Relaxed structures from a DFT study of randomly placed Ta atoms on Hf sites in HfN (Fm-3m); 12.0 per 100 lattice sites, or 24% of the Hf sites

They can include metastable forms, forms that only their symmetry keeps from distorting, and reference structures, such as a clean host or a free molecule. Many lattices were held, and may come from another functional. Learned potentials proposed many of the starting structures, and made any amorphous part.

A periodic cell (79 Hf, 104 N and 25 Ta atoms), relaxed in PBEsol with the lattice free:
208
Lattice="6.6974 -8.9285 6.6882 -11.1381 -6.689 -0.0142 4.4545 -6.7113 -11.1566" pbc="T T T"
Hf -4.434 -13.383 -8.953
Hf 2.196 -6.692 -8.951
N -4.456 -15.602 -8.936
N -2.223 -13.415 -8.942
Hf -0.009 -13.384 -8.932
N -4.466 -11.171 -8.942
Hf -2.232 -11.175 -8.925
N -0.002 -11.157 -8.946
Hf 2.226 -11.168 -8.917
Hf 0.015 -8.95 -8.894
Hf 4.471 -8.958 -8.926
N -2.219 -8.918 -8.928
N 2.239 -8.93 -8.928
N 4.449 -6.721 -8.924
N 0.003 -17.877 -6.708
Hf -4.415 -15.67 -6.691
Hf -0.026 -15.668 -6.684
N -2.227 -15.582 -6.74
N 2.229 -15.63 -6.695
N -4.463 -13.413 -6.722
N -0.003 -13.395 -6.703
Hf 2.243 -13.407 -6.697
N 4.486 -13.396 -6.701
Hf 6.72 -13.376 -6.668
Hf -2.238 -13.342 -6.681
N -6.696 -11.171 -6.698
Ta -4.461 -11.156 -6.691
N -2.193 -11.158 -6.729
N 2.261 -11.189 -6.692
Hf 4.467 -11.175 -6.672
N 6.684 -11.182 -6.729
Ta 0.066 -11.135 -6.688
Hf -2.242 -8.976 -6.676
Ta 2.187 -8.977 -6.695
N -4.442 -8.865 -6.689
N -0.026 -8.912 -6.701
N 4.454 -8.937 -6.709
Hf -0.004 -6.69 -6.68
N 2.215 -6.735 -6.711
Hf 4.444 -6.697 -6.686
Hf 2.209 -4.481 -6.674
Ta -2.239 -17.819 -6.634
Ta -2.278 -6.615 -4.552
N -0.014 -20.106 -4.473
Hf 2.272 -20.111 -4.504
N -2.197 -17.965 -4.463
Hf -0.004 -17.865 -4.475
N 2.23 -17.855 -4.459
Hf 4.478 -17.878 -4.492
N 6.701 -17.81 -4.465
Ta -2.28 -15.719 -4.524
N 8.945 -15.675 -4.466
N -4.489 -15.555 -4.495
N -0.006 -15.627 -4.455
Hf 2.263 -15.59 -4.467
N -2.208 -13.456 -4.476
Ta 4.43 -13.457 -4.49
Hf -4.425 -13.363 -4.491
Hf 0.001 -13.374 -4.492
N 6.64 -13.272 -4.489
Hf -6.7 -11.166 -4.481
N -4.465 -11.161 -4.461
Ta -2.23 -11.173 -4.519
N 0.01 -11.162 -4.459
Hf 2.241 -11.185 -4.47
N 4.514 -11.195 -4.467
Ta 6.776 -11.047 -4.457
Hf -4.436 -8.955 -4.489
N 2.224 -8.957 -4.472
N -2.217 -8.887 -4.471
Hf 0.007 -8.948 -4.504
Hf 4.432 -8.924 -4.486
N -4.466 -6.716 -4.48
N -0.026 -6.723 -4.478
Ta 2.247 -6.717 -4.474
N 4.477 -6.703 -4.466
Hf -0.008 -4.489 -4.465
N 2.221 -4.477 -4.45
N 4.507 -15.674 -4.449
Ta 6.737 -15.544 -4.436
Ta 8.852 -13.502 -4.445
N 2.228 -13.382 -4.438
N -6.673 -8.925 -4.434
Hf -2.237 -17.873 -2.268
Hf -4.429 -15.64 -2.284
N -2.201 -15.626 -2.278
Hf 4.472 -15.569 -2.26
Ta 6.735 -13.451 -2.332
N -4.439 -13.388 -2.252
Hf -2.203 -13.382 -2.257
N 0.023 -13.393 -2.268
N -6.693 -11.191 -2.253
N -2.224 -11.165 -2.268
Hf 4.476 -11.197 -2.261
N 6.69 -11.21 -2.256
N -4.467 -8.902 -2.262
Hf -2.236 -8.944 -2.26
N -0.009 -8.942 -2.264
N -6.685 -6.723 -2.26
N -2.237 -6.698 -2.278
Hf 0.007 -6.712 -2.26
Hf 0.007 -20.102 -2.245
N 0.007 -17.853 -2.247
Hf 2.244 -17.885 -2.212
N 2.253 -15.666 -2.233
N 6.681 -15.661 -2.216
Hf 0.028 -15.602 -2.223
Ta 2.232 -13.45 -2.197
N 4.487 -13.382 -2.21
N 8.928 -13.402 -2.226
Hf 0.017 -11.185 -2.223
N 2.247 -11.192 -2.245
Hf -4.468 -11.133 -2.232
Ta -6.679 -9.001 -2.17
N -8.907 -8.928 -2.226
Hf 2.232 -8.92 -2.243
N 4.471 -8.944 -2.249
Hf -4.477 -6.688 -2.229
N 2.224 -6.684 -2.233
Hf 4.442 -6.709 -2.24
Hf -2.215 -4.459 -2.248
N 0.002 -4.477 -2.243
Hf 2.227 -4.446 -2.236
Ta -0.005 -2.236 -2.235
N 4.482 -15.693 -0.058
Ta 0.004 -13.415 -0.052
N 6.669 -13.406 -0.06
N -2.213 -17.868 -0.032
Hf 0.038 -17.887 -0.021
N -4.436 -15.63 -0.03
Hf -2.205 -15.627 -0.012
N 0.059 -15.647 -0.011
Ta 2.297 -15.522 -0.024
Hf -4.445 -13.393 -0.015
N -2.209 -13.394 -0.019
N 2.234 -13.353 0.01
N -4.478 -11.164 -0.014
Hf -2.207 -11.164 -0.012
N 0.013 -11.18 -0.007
Hf 2.242 -11.166 -0.021
N 4.464 -11.217 -0.015
Hf 6.683 -11.174 -0.019
Ta -6.735 -11.071 -0.044
Ta -8.859 -9.006 -0.004
Hf -4.484 -8.934 -0.028
N -2.245 -8.93 -0.016
Hf -0.001 -8.93 -0.013
N 2.234 -8.943 -0.008
Hf 4.465 -8.934 -0.006
N -6.686 -8.816 0.014
N -8.915 -6.747 -0.017
N -4.47 -6.696 -0.012
Hf -2.225 -6.696 0.003
N 0.005 -6.689 -0.011
Hf 2.245 -6.717 0.011
Ta -6.702 -6.577 -0.04
N 4.473 -6.648 -0.001
Hf -4.47 -4.463 -0.048
N 2.212 -4.513 -0.038
N -6.675 -4.406 0.037
N -2.226 -4.446 -0.015
Hf 0.014 -4.447 -0.018
Hf -2.234 -2.218 -0.018
N 0.033 -2.236 -0.004
Hf 0.004 -0.018 -0.009
Ta 4.45 -13.489 0.059
Ta 2.251 -4.408 2.144
Hf -2.215 -17.851 2.21
Hf -4.44 -15.639 2.224
N -2.197 -15.633 2.229
Hf 0.027 -15.604 2.189
N -4.445 -13.388 2.221
Hf -2.198 -13.405 2.224
N 0.027 -13.394 2.241
Hf 2.248 -13.404 2.229
N 4.471 -13.35 2.242
N -6.685 -11.164 2.239
N -2.226 -11.172 2.213
Hf 0.018 -11.178 2.217
N 2.239 -11.172 2.214
N 6.694 -11.187 2.212
Hf -4.465 -11.146 2.212
Hf 4.467 -11.149 2.233
Hf -6.703 -8.949 2.205
N -4.469 -8.91 2.221
Hf -2.221 -8.928 2.225
N 0.012 -8.939 2.246
Hf 2.241 -8.941 2.234
N 4.47 -8.928 2.244
N -2.224 -6.691 2.232
Hf 0.017 -6.697 2.228
Hf 4.453 -6.696 2.225
N 0.018 -4.467 2.232
N 2.24 -6.667 2.251
N -4.434 -15.607 4.446
N -2.214 -13.409 4.446
N 2.254 -13.404 4.432
Hf -2.203 -11.156 4.447
N 0.008 -11.157 4.442
Ta 2.204 -11.191 4.443
Hf -2.192 -15.656 4.463
Hf -4.477 -13.367 4.457
Ta 0.033 -13.385 4.524
N 4.449 -11.161 4.456
Hf 0.038 -8.906 4.501
N 2.246 -8.93 4.486
Hf 4.455 -8.938 4.488
N 4.462 -6.669 4.48

A periodic cell (79 Hf, 104 N and 25 Ta atoms), relaxed in PBEsol with the lattice free:
208
Lattice="-11.1455 0.0047 -6.6918 -4.466 8.9292 8.9291 4.4556 8.9192 -8.9243" pbc="T T T"
Ta -4.522 8.85 -13.487
N -6.718 8.955 -13.361
N -8.914 4.465 -11.155
Hf -8.905 6.706 -11.17
N -6.669 6.698 -11.162
N -8.911 8.927 -11.159
Hf -6.653 8.93 -11.155
N -4.46 8.922 -11.237
Hf -4.439 6.697 -11.101
Hf -2.266 8.937 -11.121
N -0.018 8.928 -11.145
Ta -4.421 11.128 -11.066
N -6.674 11.168 -11.147
Ta -4.42 9.025 -8.979
Ta -2.331 11.132 -8.972
N -6.708 13.397 -8.952
Hf -8.915 4.454 -8.941
N -6.656 4.464 -8.912
N -8.901 6.695 -8.915
Hf -6.672 6.692 -8.915
Ta -2.29 6.656 -8.931
N -4.473 6.775 -8.881
Hf -8.927 8.933 -8.918
N -6.664 8.932 -8.933
N -2.217 8.892 -8.906
Hf -0.013 8.93 -8.911
N 2.249 8.926 -8.92
N -8.901 11.175 -8.934
Hf -6.685 11.172 -8.903
N -4.508 11.197 -8.87
Hf -8.926 13.41 -8.887
Hf -8.927 2.233 -6.667
N -6.687 2.237 -6.682
N -8.912 4.452 -6.711
Hf -6.674 4.481 -6.672
N -4.47 4.454 -6.699
Hf -2.268 4.491 -6.689
Hf -8.928 6.679 -6.66
N -6.678 6.702 -6.701
Ta -4.426 6.653 -6.686
N -2.218 6.695 -6.697
Hf -0.007 6.692 -6.687
N 2.248 6.697 -6.709
N -8.911 8.924 -6.682
Hf -6.648 8.912 -6.695
N -4.449 8.886 -6.72
Hf -2.262 8.897 -6.7
N -0.017 8.941 -6.689
Hf 2.216 8.931 -6.702
N -6.688 11.146 -6.685
Hf -4.468 11.139 -6.68
N -2.213 11.127 -6.726
N -11.152 11.166 -6.68
Hf -8.922 11.172 -6.69
Ta 0.044 11.174 -6.717
N 2.267 11.166 -6.694
N -8.931 13.448 -6.681
Ta -6.688 13.381 -6.696
N -4.443 13.371 -6.693
Hf -2.217 13.352 -6.726
N -6.744 15.616 -6.689
Hf -11.134 4.481 -6.642
Ta -8.984 15.696 -6.615
Ta -11.107 17.815 -6.623
Hf -11.113 2.248 -4.464
N -4.482 2.247 -4.46
Ta -8.971 4.512 -4.481
N -6.682 4.466 -4.45
Ta -4.384 4.478 -4.456
N -2.188 4.46 -4.479
Hf 0.009 4.459 -4.468
Ta -11.106 6.661 -4.474
N -8.886 6.716 -4.451
Hf -6.673 6.676 -4.477
N -4.497 6.722 -4.488
Ta -2.321 6.666 -4.472
N -0.046 6.69 -4.457
N -11.153 8.902 -4.457
N -6.688 8.913 -4.461
N -2.227 8.896 -4.482
Hf -0.009 8.921 -4.467
Hf -2.234 11.144 -4.457
Hf -6.679 11.157 -4.473
N -4.455 11.174 -4.469
N -0.019 11.162 -4.477
Hf 2.197 11.16 -4.485
N -11.147 13.412 -4.468
Hf -8.921 13.403 -4.479
Hf -4.465 13.386 -4.455
N -2.238 13.373 -4.473
Hf -6.717 15.622 -4.483
N -4.481 15.608 -4.451
Ta -11.114 15.668 -4.469
N -8.922 2.215 -4.403
Hf -6.72 2.251 -4.449
N -11.237 4.46 -4.448
Hf -8.947 8.93 -4.448
Ta -4.437 8.971 -4.438
Hf -11.163 11.15 -4.441
N -8.92 11.167 -4.446
N -6.694 13.393 -4.434
Hf -0.022 13.397 -4.426
N -8.917 15.603 -4.4
Hf -11.123 4.473 -2.272
Hf -2.256 4.47 -2.269
Hf -4.448 6.677 -2.256
Hf -2.25 8.899 -2.259
Ta -0.007 15.605 -2.278
N -6.675 2.226 -2.246
N -2.229 2.229 -2.216
Hf 0.019 2.223 -2.241
Hf -4.465 2.255 -2.226
N -8.912 4.445 -2.237
Hf -6.698 4.438 -2.238
N -4.48 4.47 -2.185
N -0.01 4.455 -2.214
N -11.159 6.715 -2.234
Hf -8.936 6.695 -2.243
N -6.69 6.683 -2.246
N -2.225 6.687 -2.21
Hf -0.003 6.691 -2.235
N -8.931 8.928 -2.228
Hf -6.673 8.932 -2.229
N -4.462 8.902 -2.219
N -0.016 8.922 -2.225
Ta -11.182 8.95 -2.235
Hf -4.482 11.141 -2.236
Ta -13.355 11.156 -2.218
N -11.128 11.173 -2.224
Hf -8.904 11.162 -2.198
N -6.701 11.172 -2.24
N -2.243 11.158 -2.235
Hf 0 11.153 -2.227
Hf -11.147 13.403 -2.216
N -8.929 13.398 -2.243
Hf -6.715 13.404 -2.165
N -4.461 13.38 -2.23
Ta -2.21 13.404 -2.214
N 0.01 13.384 -2.229
N -6.689 15.635 -2.235
Hf -4.479 15.616 -2.209
N -2.24 15.621 -2.212
N -2.183 4.437 -0.052
Hf -2.251 2.23 0.027
N -0.015 2.212 -0.002
N -4.53 2.254 -0.002
N -6.654 4.441 -0.01
Hf -8.944 4.464 0.01
N -13.39 6.708 0.038
Hf -11.156 6.706 0.018
N -8.93 6.689 -0.009
Hf -6.699 6.695 0.001
N -4.471 6.681 -0.029
N -0.018 6.69 -0.003
Hf -13.389 8.925 -0.014
N -11.158 8.934 0.003
Hf -8.926 8.929 -0.008
N -6.686 8.918 -0.005
Hf -4.454 8.921 0.002
N -2.237 8.893 0.006
Hf -0.016 8.91 0.01
Ta -6.716 11.125 -0.004
N -13.374 11.154 0.026
Hf -11.167 11.16 -0.009
N -8.938 11.199 0.018
N -4.468 11.153 0.002
Hf -2.225 11.168 -0.017
Ta -8.871 13.438 -0.02
N -6.663 13.36 0.04
Hf -4.454 13.394 -0.007
N -2.239 13.394 0.023
Hf -0.026 13.404 -0.023
N -4.484 15.625 0.013
Hf -2.209 15.627 -0.007
N -0.015 15.616 -0.029
Ta -4.371 4.471 0.082
Ta -2.26 6.629 0.065
Ta -2.342 4.45 2.151
Hf -8.935 6.699 2.229
N -6.691 6.683 2.248
Hf -4.444 6.68 2.207
Hf -11.173 8.932 2.244
N -8.942 8.947 2.233
Hf -6.698 8.941 2.221
N -4.453 8.915 2.231
N -13.375 8.962 2.183
N -2.239 11.146 2.229
Hf -8.908 11.178 2.232
N -6.689 11.183 2.231
Hf -4.465 11.155 2.238
N -4.477 13.39 2.228
N -4.503 4.461 2.281
N -2.188 6.67 2.252
Hf -2.213 8.924 2.26
Hf -2.224 13.382 2.254
N -2.232 4.473 4.436
N -4.459 6.69 4.432
Hf -6.684 6.686 4.498
Hf -2.234 6.687 4.45
N -11.188 8.938 4.478
Hf -8.912 8.922 4.471
N -6.684 8.927 4.463
Hf -4.464 8.91 4.48
N -2.249 8.921 4.474
Hf -6.719 11.163 4.474
N -4.461 11.151 4.462
Hf -6.687 8.924 6.708
N -4.464 8.91 6.747

A periodic cell (79 Hf, 104 N and 25 Ta atoms), relaxed in PBEsol with the lattice free:
208
Lattice="0.0001 -8.9117 8.9096 -4.4699 8.9226 8.9204 -13.4048 -2.2293 -2.229" pbc="T T T"
Ta -6.76 -2.251 0.04
N -13.4 -2.224 -0.004
Hf -11.169 -2.227 0.003
N -8.962 -2.205 -0.044
N -11.171 0.006 0.018
Hf -8.946 0.001 0.01
N -6.707 -0.004 -0.004
N -13.383 -4.456 2.245
Hf -11.142 -4.463 2.21
N -8.944 -4.482 2.243
Hf -6.744 -4.442 2.2
Ta -8.89 -2.263 2.164
Hf -13.41 -2.218 2.235
N -11.144 -2.226 2.237
N -6.687 -2.222 2.247
Hf -4.48 -2.232 2.213
N -2.246 -2.224 2.232
Hf -0.003 -2.232 2.233
N -13.399 0.017 2.232
Hf -11.129 0.008 2.239
N -8.928 -0.043 2.226
Hf -6.73 -0.001 2.224
N -4.49 0.013 2.228
Hf -2.243 0.029 2.233
Hf -13.414 2.245 2.245
N -6.701 2.225 2.227
Ta -8.964 2.189 2.265
N -6.705 -4.447 4.446
N -8.935 -2.203 4.43
Ta -8.936 0.052 4.43
N -4.493 2.242 4.448
N -13.417 -6.695 4.453
Hf -11.193 -6.69 4.47
N -8.949 -6.688 4.455
Hf -6.704 -6.67 4.471
Hf -13.405 -4.471 4.49
Hf -8.932 -4.458 4.455
Hf -4.476 -4.469 4.473
N -2.24 -4.461 4.471
N -11.164 -4.448 4.455
N -13.405 -2.222 4.481
Hf -11.155 -2.208 4.467
Hf -6.726 -2.215 4.466
N -4.481 -2.218 4.465
Hf -2.226 -2.229 4.468
Hf -13.391 0.023 4.492
N -11.161 0.006 4.47
N -6.713 -0.004 4.465
Hf -4.482 0.03 4.473
N -2.246 0.011 4.468
Hf -15.623 2.233 4.467
Hf -11.151 2.214 4.461
Hf -6.716 2.208 4.453
Hf -2.265 2.237 4.464
N -13.386 2.253 4.455
N -8.935 2.259 4.477
Hf -4.456 4.449 4.453
N -15.647 4.46 4.459
N -11.175 4.453 4.468
N -13.45 -8.906 6.668
Ta -11.207 -8.892 6.692
N -8.952 -8.915 6.685
Ta -13.338 -6.698 6.69
N -11.134 -6.665 6.689
Hf -8.932 -6.677 6.671
N -6.734 -6.723 6.693
N -2.284 -6.695 6.687
Hf -0.008 -6.685 6.696
Ta -4.543 -6.609 6.691
N -13.424 -4.467 6.708
Ta -6.647 -4.508 6.693
Hf -2.218 -4.452 6.719
Hf -11.174 -4.446 6.697
N -8.911 -4.441 6.68
N -4.434 -4.422 6.7
N -15.632 -2.217 6.721
Hf -13.409 -2.235 6.716
N -11.175 -2.222 6.68
Hf -8.946 -2.206 6.693
N -6.708 -2.217 6.668
Hf -4.47 -2.235 6.711
N -2.239 -2.232 6.698
Hf -15.642 0.008 6.704
N -13.417 -0.023 6.711
Ta -11.207 0.004 6.706
N -8.927 -0.005 6.654
N -4.456 -0.03 6.692
Hf -2.234 0.001 6.699
Ta -6.658 0.066 6.705
N -15.636 2.226 6.695
Ta -13.394 2.189 6.66
N -11.161 2.244 6.689
Hf -8.939 2.2 6.683
Ta -4.498 2.187 6.677
N -2.242 2.234 6.698
N -6.72 2.262 6.673
N -13.402 4.441 6.709
N -4.46 4.446 6.681
Hf -15.616 4.451 6.694
Hf -11.196 4.488 6.698
N -8.953 4.46 6.68
Hf -6.706 4.465 6.679
N -11.168 6.688 6.713
N -6.713 6.674 6.687
Hf -13.393 -8.895 8.876
Hf -4.466 -8.905 8.897
N -2.245 -8.896 8.902
Hf -0.012 -8.901 8.9
N -13.413 -6.665 8.924
Hf -11.171 -6.681 8.905
N -8.919 -6.685 8.918
Hf -6.669 -6.66 8.91
N -4.47 -6.694 8.913
Hf -2.282 -6.676 8.903
N -15.624 -4.463 8.912
N -6.708 -4.454 8.912
Ta -4.481 -4.484 8.909
Hf -13.422 -4.427 8.924
N -11.179 -4.438 8.927
Hf -8.95 -4.441 8.917
N -2.207 -4.439 8.915
N -13.339 -2.209 8.933
Ta -11.083 -2.21 8.873
N -8.888 -2.232 8.911
Hf -6.696 -2.236 8.889
N -4.489 -2.246 8.923
Ta -2.28 -2.209 8.905
N -15.635 -0.017 8.92
Hf -13.394 -0.007 8.922
N -11.181 0.008 8.926
Hf -8.954 -0.019 8.908
N -6.702 -0.008 8.922
Hf -4.454 0.008 8.912
Hf -15.608 2.237 8.923
Hf -11.214 2.223 8.907
N -8.946 2.227 8.911
Hf -6.675 2.218 8.896
N -4.45 2.222 8.915
N -13.407 2.27 8.911
N -11.167 4.44 8.912
Hf -4.478 4.45 8.918
N -15.625 4.462 8.909
Hf -8.932 4.477 8.923
N -6.704 4.459 8.914
N -8.97 6.712 8.9
Hf -6.701 6.707 8.915
N -4.462 6.696 8.91
Ta -15.601 -2.254 8.954
Ta -13.386 4.516 8.953
N -15.635 -6.654 11.133
N -11.183 -6.661 11.138
Ta -4.433 -6.659 11.139
N -2.212 -6.659 11.137
N -8.925 -4.481 11.129
Hf -6.706 -4.457 11.135
Hf -2.248 -4.45 11.112
Ta -15.608 -4.406 11.148
N -13.373 -4.439 11.14
N -4.478 -4.433 11.127
Ta -13.524 -2.248 11.112
N -11.248 -2.222 11.118
Ta -8.959 -2.216 11.14
N -6.692 -2.232 11.13
Hf -4.418 -2.211 11.135
Hf -15.628 0.012 11.127
N -13.403 -0.014 11.137
Hf -11.179 -0.038 11.146
N -8.948 0.006 11.136
Hf -6.719 -0.006 11.138
N -4.448 0.004 11.136
N -11.159 2.23 11.143
Hf -8.94 2.234 11.145
N -6.708 2.224 11.138
Hf -6.685 4.451 11.148
N -4.448 4.457 11.142
Hf -11.139 -4.408 11.152
N -15.707 -2.2 11.151
N -15.635 2.231 11.152
Ta -13.384 2.223 11.163
Ta -4.473 2.228 11.165
N -8.949 4.465 11.163
Hf -8.945 -4.435 13.344
N -6.7 -4.456 13.353
Hf -13.408 -4.434 13.352
Hf -15.625 -2.218 13.362
N -13.401 -2.218 13.35
Ta -11.175 -2.218 13.365
N -8.944 -2.23 13.359
Hf -6.716 -2.21 13.368
N -4.464 -2.224 13.357
N -15.645 0.005 13.369
Hf -13.399 -0.002 13.355
N -11.163 0.019 13.359
Hf -8.932 -0.013 13.37
N -6.707 0.012 13.357
Hf -4.484 0.014 13.364
N -8.941 2.22 13.394
Hf -6.702 2.236 13.385
N -4.458 2.23 13.385
Hf -4.48 4.454 13.359
N -15.633 -2.213 15.594
Hf -13.388 -2.219 15.585
Hf -8.948 -2.203 15.586
Hf -4.477 -2.199 15.582
Hf -11.176 -0.023 15.587
Ta -6.692 -0.02 15.588
N -4.445 0.015 15.595
N -8.941 0.064 15.598
